1. Sr2ZrSnO6 (#87): r2SCAN+rVV10 calculated lowest direct band-gap energy E_dir 4.763 eV
2. SnMgO2 (Pm), at 1.5 GPa: rev-vdW-DF2 calculated lowest direct band-gap energy E_dir 1.598 eV